Within transition-state theory on rev-vdW-DF2//r²SCAN+rVV10 (no better than guessing on published processes), the initial uptake of tricarbonyl(trimethylenemethane)ruthenium after the inhibitor 3-hexyne (100 Pa; a full layer wherever it stays) on clean Ru(0001) vs. amorphous Al2O3 with 7.2 OH/nm² (precursor pressure of 10 Pa) (remark: this method missed its lab check on sticking probabilities; first steps on ideal surfaces, not a film's selectivity; one patch of a glass that a learned potential made; the limits are for a further step that takes 1 s or no time; the slab has a lower form; this approach missed its lab check on selectivity; uptake on Ru(0001) is rough) is found to have a log10 uptake-rate ratio, Ru(0001) over Al2O3, at 150 °C (lower bound) of -15.3, a log10 uptake-rate ratio, Ru(0001) over Al2O3, at 250 °C (lower bound) of -12.3, a log10 uptake-rate ratio, Ru(0001) over Al2O3, at 350 °C (lower bound) of -10.2, an upper limit of the common logarithm of the uptake rate on Ru(0001) divided by that on Al2O3, 150 °C of -11.5, an upper limit of the common logarithm of the uptake rate on Ru(0001) divided by that on Al2O3, 250 °C of -9.2 and an upper limit of the common logarithm of the uptake rate on Ru(0001) divided by that on Al2O3, 350 °C of -6.7.